First-principles data

| Compound | Symmetry | experiment | Method | Remark | Energy of formation [eV per atom] |
|---|---|---|---|---|---|
| PbSiCSn | P3m1 | - | DFT (PBE) | - | 0.47 |
| La3LuO6 | Pm | - | SevenNet-l3i5 (machine-learned potential) | - | -3.46 |
| Re₂S₃Se | #156 | - | SCAN | doubtful: it includes the strain energy of another functional's geometry | -0.19 |
| CdZnTe₂ | #156 | - | PBE+D3 | - | -0.41 |
| MgPbCl2Br2 | Cm | - | DFT-LDA | doubtful: it includes the strain energy of another functional's geometry | -1.55 |
| Co9Pd | Amm2 | - | DFT (PBE) | - | 0.03 |
| ScGaAl2N4 | Pm | - | PET-MAD-S 1.6 (machine-learned potential) | - | -1.41 |
| B3 MgO | - | MgO (NaCl type, Fm-3m): formation enthalpy -601.7 kJ/mol (298 K) | revPBE | - | -2.45 |
| Bi₂FeAlO₆ | #146 | - | DFT (PBE) | not the ground state | -1.63 |
| Li₆Hf₂Se₇ | #15 | - | SevenNet-0 (machine-learned potential) | - | -1.27 |
| Sn₂Ge₂SSe₃ | #6 | - | revPBE | doubtful: it includes the strain energy of another functional's geometry | -0.27 |
| Cd4S3Se | P3m1 | - | DFT-LDA | - | -0.63 |